First-principles data

KRbAsOF5 (Imm2); DFT (r2SCAN); computed energy band gap 4.2 eV
trigonal Mo1 S2 Te2 Ti1 (#156); HISS; computed energy band gap 0.4 eV